DFT results

Formula & Symmetry & System & Functional & Result & observed \\
\hline
Na4Pd2P4H & P4/mnc & - & r²SCAN+rVV10 & formation energy from the elements -0.4 eV atom⁻¹ & - \\
BaPb$_{3}$Co$_{5}$Mn$_{3}$F$_{24}$ & P1, no. 1 & - & HSE06 & formation energy from the elements -2.7 eV atom⁻¹ & - \\
MgSiSe$_{3}$ & Cmc2$_{1}$, no. 36 & - & HSE06 & theoretical E$_{g}$ 2.1 eV & - \\
SbB$_{3}$O$_{6}$ & Pa$\bar{3}$, no. 205 & - & r2SCAN & B$_{0}$ 12 GPa & - \\
Mg6NiFeO8 & I4/mmm & neutral Ni vacancy & r²SCAN+U & change in net magnetic moment per vacancy 4 Bohr magnetons & - \\
Na3NbO4 & I-43m & - & r2SCAN & B$_{0}$ 72 GPa & - \\
α-GaAsO$_{4}$ & - & - & r2SCAN & B$_{0}$ 38 GPa & - \\
Be$_{2}$Co$_{4}$Al$_{2}$O$_{11}$ & C2/c, no. 15 & - & PBEsol & B$_{0}$ 206 GPa & - \\
(100)-oriented PbMgI$_{4}$ surface & P2/m, no. 10 & - & r²SCAN+rVV10 & VBM depth below vacuum 6.3 eV & - \\
(310)-oriented Mo$_{3}$PtN surface & Pm$\bar{3}$m, no. 221 & - & r2SCAN & E$_{surf}$ 2.5 J/m2 & - \\
CaTiTeO6 & P21 & - & r2SCAN & net magnetization 0.0 Bohr magnetons per atom & - \\
MnAl$_{2}$O$_{4}$ spinel & Fd$\bar{3}$m, no. 227 & - & r²SCAN+U & maximum atomic magnetic moment μ$_{max}$ 4.01 Bohr magnetons; magnetization 0.00 T; magnetic energy difference ΔE = E$_{other}$ − E$_{FM}$ (lowest-energy other order) -28 meV per magnetic atom & ordered moment = 3.7 μB (spinel, for Mn, neutron diffraction) \\